According to rev-vdW-DF2, gamma-N has a ΔE (vs. R-3c phase) of -1.91 meV/atom. According to PBEsol, A-type Sc2O3 has a ΔE (vs. R-3c phase) of 74.25 meV/atom. According to r2SCAN, cubic CO2 [Fm-3m, no. 225] (remark: doubtful: it includes the strain energy of another functional's geometry) has a ΔE (vs. R-3c phase) of 3883 meV/atom.